DFT results

Compound & Case & Theory & Remark & Result \\
\hline
OH-covered Cu2O(100) (5.6 bridging OH per nm²), a model for native Cu oxide & reaction Mo(MeCp)(CO)2(NO) → Mo(MeCp)(CO)(NO)* + CO (Mo(MeCp)(CO)2(NO) = dicarbonyl(methylcyclopentadienyl)(nitrosyl)molybdenum), surface cell area 1.43 nm² & HSE06-D3(BJ)//r2SCAN+rVV10 & not checked against measurements & reaction energy with the products still adsorbed, referenced to the separated reactants 0.39 eV; overall reaction energy, separated reactants to separated products 0.30 eV; product desorption energy -0.10 eV \\
H/Si(100)-(2×1) at one H per dimer atom & reaction Si-H* + MoO2Cl2 → Si-MoO2Cl* + HCl (with one of its O inserted into a bond of the surface), surface cell area 1.18 nm² & r2SCAN+rVV10 & not checked against measurements; other bonds change too & reaction energy with the products still adsorbed, referenced to the separated reactants 0.21 eV \\
bare monoclinic HfO2(001) & etch step HBr(g) → Br (on 2 Hf) + H (on 1 O) (HBr splitting its H-Br bond, starting over Hf and O), 1.06 nm² cell & r2SCAN+rVV10 & not checked against measurements; the surface is metastable, as it has a lower form & reaction energy from the separated reactants to the product -1.66 eV \\
Ti(NH3)F4(ads) → Ti(NH2)F4(ads) + H(ads) on TiN(100) with mixed N/Ti termination & - & RPBE//rev-vdW-DF2 & this method puts whole depositions too far uphill & reaction energy with each species adsorbed separately 0.54 eV \\
Si3H8* dissociation into SiH3SiH2SiH2* and H* on the Si-terminated C49-TiSi2(021) surface (a < c < b) & - & rev-vdW-DF2 & not checked against measurements; an adsorbate has partly split & reaction energy with each species adsorbed separately -0.75 eV \\
splitting of adsorbed HfCl2 into adsorbed HfCl and one chlorine adatom on the silicon-terminated (210) face of HfSi (axis lengths b < c < a) & - & RPBE//rev-vdW-DF2 & this method puts whole depositions too far uphill & reaction energy with each species adsorbed separately 0.99 eV \\
reaction of surface-bound MoO2Cl2 with one hydrogen adatom that leaves MoO2Cl and HCl adsorbed on the Mo/N-terminated (001) face of beta-phase Mo2N & - & r2SCAN+rVV10//rev-vdW-DF2 & this method puts whole depositions too far uphill & reaction energy with each species adsorbed separately 2.49 eV \\
amorphous MoO3 slab with a surface OH density of 4.1 per nm², modeling the native oxide on molybdenum & reaction HfCp2Cl2 → Hf(C5H5)2Cl* + Cl* (HfCp2Cl2 = dichlorobis(cyclopentadienyl)hafnium), surface cell area 1.46 nm² & rev-vdW-DF2//r2SCAN+rVV10 & not checked against measurements; one patch of a glass that a learned potential made & reaction energy with the products still adsorbed, referenced to the separated reactants -1.16 eV \\
Ir(CH2CHCH2)2* fragmentation step giving Ir(CH2CHCH2)* + CH2CHCH2* on an Ir(111) slab & - & rev-vdW-DF2 & this method puts whole depositions too far uphill & reaction energy with each species adsorbed separately -0.17 eV \\
hydroxylated α-Al2O3(0001), with 15.3 bridging OH per nm² & reaction O-H* + Al(OiPr)3 → O-Al(OiPr)2* + iPrOH (first ligand exchange), 1.37 nm² cell & r2SCAN+rVV10 & not checked against measurements; other bonds change too & reaction energy ΔE, separated reactants → separated products -1.61 eV \\
reaction Al(C2H5)(MeCp)* → Al(C2H5)* + (MeCp)* on Al/Sc-terminated Al3Sc(111) & - & rev-vdW-DF2 & this method puts whole depositions too far uphill & reaction energy with each species adsorbed separately -0.83 eV \\
clean Ru(0001) surface & reaction HfCl4 → HfCl3* + Cl* at a full inhibitor layer of 1,2,4-triazole (bound by triazole → C2H3N3*; 3.8 per nm²), less one molecule per cell,, surface cell area 1.57 nm² & optB88-vdW//r2SCAN+rVV10 & not checked against measurements; the inhibitors move aside, over an unknown barrier & reaction energy with the products still adsorbed, referenced to the separated reactants -2.66 eV \\